Computed values

With GGA-PBEsol, we obtain for orthorhombic Al1 In1 N4 Sc2 [No. 25] a lattice constant a of 3.138 Å, a lattice constant b of 4.472 Å, a lattice constant c of 6.223 Å, a density of 5.471 g/cm³, a mean distance to the nearest neighbour of 2.168 Å and a shortest distance from N to its first shell of neighbours of 2.119 Å.
With PBE+D3(BJ), we obtain for WMoS2Se2 [P-6m2] a lattice constant a of 3.214 Å, a lattice constant c of 12.42 Å, a density of 7.502 g/cm³, a mean distance to the nearest neighbour of 2.469 Å, a shortest distance from Se to its first shell of neighbours of 2.523 Å and a longest distance from Se to its first shell of neighbours of 2.523 Å.
Calculations on trigonal C2 Si1 Ti1 [No. 156] (+0.8% biaxial strain in the (0001) plane) with GGA-PBEsol yield a lattice constant a of 3.229 Å, a lattice constant c of 20.67 Å, a density of 3.559 g/cm³, a mean distance to the nearest neighbour of 1.924 Å, a shortest distance from Ti to its first shell of neighbours of 1.973 Å and a longest distance from Ti to its first shell of neighbours of 2.090 Å.
Calculations on W3MoSe3Te5 [Pm] (+1.6% uniaxial strain along [010]) with r2SCAN+D3(BJ) yield a lattice constant a of 6.158 Å, a lattice constant b of 3.459 Å, a lattice constant c of 13.72 Å, a density of 8.665 g/cm³, a mean distance to the nearest neighbour of 2.633 Å and a shortest distance from Se to its first shell of neighbours of 2.517 Å.